First-principles data

| Crystal | Symmetry | Case | Theory | Result |
|---|---|---|---|---|
| Nb₃CuB₃ | Cmcm | spin-orbit: if heavy | r2SCAN meta-GGA | lowest principal value of ρ_e-ph at 300 K from r2SCAN with any correction for spin-orbit interaction 13.81 uOhm cm; resistivity along the most resistive direction divided by that along the least resistive (r²SCAN, any spin-orbit correction included) 1.27; phonon-limited resistivity at 77 K from the Ziman formula (r2SCAN, including any spin-orbit correction) 1.02 uOhm cm; temperature coefficient of the phonon-limited resistivity at 300 K 0.461 % per K; τ_Drude (300 K, r2SCAN, SOC-corrected where applicable) 21.8 fs; plasma energy ħω_p calculated with r2SCAN, including any SOC shift 3.78 eV |
| Sc₂MgB₆ | R3̄m | - | r2SCAN meta-GGA | lowest principal value of ρ_e-ph at 300 K from r2SCAN with any correction for spin-orbit interaction 13.24 uOhm cm |
| Ti₂V₂AlC₃ MAX phase | - | spin-orbit: if heavy | r2SCAN meta-GGA | lowest principal value of ρ_e-ph at 300 K from r2SCAN with any correction for spin-orbit interaction 18.16 uOhm cm; resistivity along the most resistive direction divided by that along the least resistive (r²SCAN, any spin-orbit correction included) 3.66; phonon-limited resistivity at 77 K from the Ziman formula (r2SCAN, including any spin-orbit correction) 1.10 uOhm cm; relative increase in electron-phonon resistivity with temperature at 300 K in r²SCAN (spin-orbit correction included, if any) 0.521 % per K; τ_Drude (300 K, r2SCAN, SOC-corrected where applicable) 20.6 fs; plasma energy ħω_p calculated with r2SCAN, including any SOC shift 3.15 eV |
| Y₄SiSe₃ | Pm3̄m | spin-orbit: if heavy | r2SCAN meta-GGA | lowest principal value of ρ_e-ph at 300 K from r2SCAN with any correction for spin-orbit interaction 25.70 uOhm cm; resistivity along the most resistive direction divided by that along the least resistive (r²SCAN, any spin-orbit correction included) 1.00; phonon-limited resistivity at 77 K from the Ziman formula (r2SCAN, including any spin-orbit correction) 4.21 uOhm cm; relative increase in electron-phonon resistivity with temperature at 300 K in r²SCAN (spin-orbit correction included, if any) 0.358 % per K; electron mean free time in the Drude model at 300 K 10.3 fs; r2SCAN plasma frequency 4.30 eV |
| Zr₃BeB₅ | Amm2 | - | r2SCAN meta-GGA | lowest principal value of ρ_e-ph at 300 K from r2SCAN with any correction for spin-orbit interaction 8.41 uOhm cm |
| NbMo3N | P4/nmm | spin-orbit: if heavy | r2SCAN meta-GGA | lowest principal value of ρ_e-ph at 300 K from r2SCAN with any correction for spin-orbit interaction 9.67 uOhm cm; resistivity along the most resistive direction divided by that along the least resistive (r²SCAN, any spin-orbit correction included) 6.66; electron-phonon resistivity at 77 K in the Ziman approximation 1.61 uOhm cm; relative increase in electron-phonon resistivity with temperature at 300 K in r²SCAN (spin-orbit correction included, if any) 0.389 % per K; τ_Drude (300 K, r2SCAN, SOC-corrected where applicable) 18.3 fs; plasma energy ħω_p calculated with r2SCAN, including any SOC shift 4.45 eV |
| ScVC2 | Pnma | - | r2SCAN meta-GGA | lowest principal value of ρ_e-ph at 300 K from r2SCAN with any correction for spin-orbit interaction 33.31 uOhm cm |
| ScTi₂B₆ | R3̄m | spin-orbit: if heavy | r2SCAN meta-GGA | lowest principal value of ρ_e-ph at 300 K from r2SCAN with any correction for spin-orbit interaction 6.80 uOhm cm; resistivity along the most resistive direction divided by that along the least resistive (r²SCAN, any spin-orbit correction included) 1.17; phonon-limited resistivity at 77 K from the Ziman formula (r2SCAN, including any spin-orbit correction) 0.19 uOhm cm; relative increase in electron-phonon resistivity with temperature at 300 K in r²SCAN (spin-orbit correction included, if any) 0.543 % per K; τ_Drude (300 K, r2SCAN, SOC-corrected where applicable) 27.1 fs; plasma energy ħω_p calculated with r2SCAN, including any SOC shift 5.02 eV |
| Mg₂BeC | R3m | spin-orbit: if heavy | r2SCAN meta-GGA | lowest principal value of ρ_e-ph at 300 K from r2SCAN with any correction for spin-orbit interaction 21.39 uOhm cm; resistivity along the most resistive direction divided by that along the least resistive (r²SCAN, any spin-orbit correction included) 1.04; phonon-limited resistivity at 77 K from the Ziman formula (r2SCAN, including any spin-orbit correction) 1.42 uOhm cm; relative increase in electron-phonon resistivity with temperature at 300 K in r²SCAN (spin-orbit correction included, if any) 0.477 % per K; τ_Drude (300 K, r2SCAN, SOC-corrected where applicable) 28.7 fs; plasma energy ħω_p calculated with r2SCAN, including any SOC shift 2.79 eV |
| ScZrTiB₆ | P6mm | spin-orbit: if heavy | r2SCAN meta-GGA | lowest principal value of ρ_e-ph at 300 K from r2SCAN with any correction for spin-orbit interaction 7.62 uOhm cm; resistivity along the most resistive direction divided by that along the least resistive (r²SCAN, any spin-orbit correction included) 1.80; phonon-limited resistivity at 77 K from the Ziman formula (r2SCAN, including any spin-orbit correction) 0.26 uOhm cm; relative increase in electron-phonon resistivity with temperature at 300 K in r²SCAN (spin-orbit correction included, if any) 0.545 % per K; τ_Drude (300 K, r2SCAN, SOC-corrected where applicable) 29.7 fs; plasma energy ħω_p calculated with r2SCAN, including any SOC shift 4.29 eV |
| CaGaC₃ | P6/mmm | spin-orbit: if heavy | r2SCAN meta-GGA | lowest principal value of ρ_e-ph at 300 K from r2SCAN with any correction for spin-orbit interaction 8.43 uOhm cm; resistivity along the most resistive direction divided by that along the least resistive (r²SCAN, any spin-orbit correction included) 9.29; phonon-limited resistivity at 77 K from the Ziman formula (r2SCAN, including any spin-orbit correction) 1.57 uOhm cm; relative increase in electron-phonon resistivity with temperature at 300 K in r²SCAN (spin-orbit correction included, if any) 0.448 % per K; τ_Drude (300 K, r2SCAN, SOC-corrected where applicable) 26.9 fs; plasma energy ħω_p calculated with r2SCAN, including any SOC shift 3.89 eV |
| MgNi₆As₄ | P6̄m2 | - | r2SCAN meta-GGA | lowest principal value of ρ_e-ph at 300 K from r2SCAN with any correction for spin-orbit interaction 24.02 uOhm cm |
| Ni₂GeSi | P2₁/m | spin-orbit: if heavy | r2SCAN meta-GGA | lowest principal value of ρ_e-ph at 300 K from r2SCAN with any correction for spin-orbit interaction 9.77 uOhm cm; resistivity along the most resistive direction divided by that along the least resistive (r²SCAN, any spin-orbit correction included) 1.17; phonon-limited resistivity at 77 K from the Ziman formula (r2SCAN, including any spin-orbit correction) 1.36 uOhm cm; relative increase in electron-phonon resistivity with temperature at 300 K in r²SCAN (spin-orbit correction included, if any) 0.377 % per K; τ_Drude (300 K, r2SCAN, SOC-corrected where applicable) 17.1 fs; plasma energy ħω_p calculated with r2SCAN, including any SOC shift 5.27 eV |
| ScZr₂C₃ | C2/m | - | r2SCAN meta-GGA | lowest principal value of ρ_e-ph at 300 K from r2SCAN with any correction for spin-orbit interaction 9.57 uOhm cm |
| Mg2RhSi2 | C2/m | - | r2SCAN meta-GGA | lowest principal value of ρ_e-ph at 300 K from r2SCAN with any correction for spin-orbit interaction 13.10 uOhm cm |
| Sc₂GaAl₅ | P4/mmm | spin-orbit: if heavy | r2SCAN meta-GGA | lowest principal value of ρ_e-ph at 300 K from r2SCAN with any correction for spin-orbit interaction 7.39 uOhm cm; resistivity along the most resistive direction divided by that along the least resistive (r²SCAN, any spin-orbit correction included) 1.02; electron-phonon resistivity at 77 K in the Ziman approximation 0.65 uOhm cm; relative increase in electron-phonon resistivity with temperature at 300 K in r²SCAN (spin-orbit correction included, if any) 0.402 % per K; τ_Drude (300 K, r2SCAN, SOC-corrected where applicable) 19.3 fs; plasma energy ħω_p calculated with r2SCAN, including any SOC shift 5.84 eV |
| γ-MoC | P-6m2 | spin-orbit: if heavy | r2SCAN meta-GGA | lowest principal value of ρ_e-ph at 300 K from r2SCAN with any correction for spin-orbit interaction 7.80 uOhm cm; resistivity along the most resistive direction divided by that along the least resistive (r²SCAN, any spin-orbit correction included) 1.30; phonon-limited resistivity at 77 K from the Ziman formula (r2SCAN, including any spin-orbit correction) 0.33 uOhm cm; relative increase in electron-phonon resistivity with temperature at 300 K in r²SCAN (spin-orbit correction included, if any) 0.542 % per K; τ_Drude (300 K, r2SCAN, SOC-corrected where applicable) 33.3 fs; plasma energy ħω_p calculated with r2SCAN, including any SOC shift 4.17 eV |
| Sc₂BSe | P6₃/mmc | spin-orbit: if heavy | r2SCAN meta-GGA | lowest principal value of ρ_e-ph at 300 K from r2SCAN with any correction for spin-orbit interaction 42.36 uOhm cm; resistivity along the most resistive direction divided by that along the least resistive (r²SCAN, any spin-orbit correction included) 6.53; phonon-limited resistivity at 77 K from the Ziman formula (r2SCAN, including any spin-orbit correction) 5.51 uOhm cm; relative increase in electron-phonon resistivity with temperature at 300 K in r²SCAN (spin-orbit correction included, if any) 0.415 % per K; τ_Drude (300 K, r2SCAN, SOC-corrected where applicable) 6.8 fs; plasma energy ħω_p calculated with r2SCAN, including any SOC shift 3.50 eV |
| CaCu₂Ga | P6₃/mmc | spin-orbit: if heavy | r2SCAN meta-GGA | lowest principal value of ρ_e-ph at 300 K from r2SCAN with any correction for spin-orbit interaction 6.59 uOhm cm; resistivity along the most resistive direction divided by that along the least resistive (r²SCAN, any spin-orbit correction included) 5.48; phonon-limited resistivity at 77 K from the Ziman formula (r2SCAN, including any spin-orbit correction) 1.70 uOhm cm; relative increase in electron-phonon resistivity with temperature at 300 K in r²SCAN (spin-orbit correction included, if any) 0.351 % per K; τ_Drude (300 K, r2SCAN, SOC-corrected where applicable) 13.3 fs; plasma energy ħω_p calculated with r2SCAN, including any SOC shift 6.37 eV |
| La₃PdGa₃Si₂ | P6̄2m | spin-orbit: if heavy | r2SCAN meta-GGA | lowest principal value of ρ_e-ph at 300 K from r2SCAN with any correction for spin-orbit interaction 99.82 uOhm cm; resistivity along the most resistive direction divided by that along the least resistive (r²SCAN, any spin-orbit correction included) 1.75; phonon-limited resistivity at 77 K from the Ziman formula (r2SCAN, including any spin-orbit correction) 27.00 uOhm cm; relative increase in electron-phonon resistivity with temperature at 300 K in r²SCAN (spin-orbit correction included, if any) 0.351 % per K; electron mean free time in the Drude model at 300 K 5.6 fs; r2SCAN plasma frequency 2.49 eV |
| YBeSi | P6̄m2 | spin-orbit: if heavy | r2SCAN meta-GGA | lowest principal value of ρ_e-ph at 300 K from r2SCAN with any correction for spin-orbit interaction 14.79 uOhm cm; resistivity along the most resistive direction divided by that along the least resistive (r²SCAN, any spin-orbit correction included) 1.32; phonon-limited resistivity at 77 K from the Ziman formula (r2SCAN, including any spin-orbit correction) 1.26 uOhm cm; relative increase in electron-phonon resistivity with temperature at 300 K in r²SCAN (spin-orbit correction included, if any) 0.425 % per K; τ_Drude (300 K, r2SCAN, SOC-corrected where applicable) 14.5 fs; plasma energy ħω_p calculated with r2SCAN, including any SOC shift 4.58 eV |
| Sc₃B₄O | P6₃/mmc | - | r2SCAN meta-GGA | lowest principal value of ρ_e-ph at 300 K from r2SCAN with any correction for spin-orbit interaction 18.75 uOhm cm |
| Sc₂SiBSe | P6̄m2 | spin-orbit: if heavy | r2SCAN meta-GGA | lowest principal value of ρ_e-ph at 300 K from r2SCAN with any correction for spin-orbit interaction 10.12 uOhm cm; resistivity along the most resistive direction divided by that along the least resistive (r²SCAN, any spin-orbit correction included) 6.82; electron-phonon resistivity at 77 K in the Ziman approximation 1.12 uOhm cm; relative increase in electron-phonon resistivity with temperature at 300 K in r²SCAN (spin-orbit correction included, if any) 0.430 % per K; τ_Drude (300 K, r2SCAN, SOC-corrected where applicable) 17.9 fs; plasma energy ħω_p calculated with r2SCAN, including any SOC shift 4.40 eV |
| CaCo₂Si₂ | I4/mmm | spin-orbit: if heavy | r2SCAN meta-GGA | lowest principal value of ρ_e-ph at 300 K from r2SCAN with any correction for spin-orbit interaction 8.44 uOhm cm; resistivity along the most resistive direction divided by that along the least resistive (r²SCAN, any spin-orbit correction included) 1.68; phonon-limited resistivity at 77 K from the Ziman formula (r2SCAN, including any spin-orbit correction) 1.06 uOhm cm; relative increase in electron-phonon resistivity with temperature at 300 K in r²SCAN (spin-orbit correction included, if any) 0.406 % per K; τ_Drude (300 K, r2SCAN, SOC-corrected where applicable) 24.9 fs; plasma energy ħω_p calculated with r2SCAN, including any SOC shift 4.12 eV |